[PBEsol] F at the asymmetric 61.9° grain boundary (1 -5 5)/(-7 -1 1) (Σ17) in fluorite CoSi2, lowest-energy solute arrangement identified, 3.96 per nm² (remark: not checked against measurements; the solute changed the boundary's structure; a lower structure may exist): avg. per-solute segregation energy (ref. ground-state site in bulk CoSi2, negative = attractive) = -2.99 eV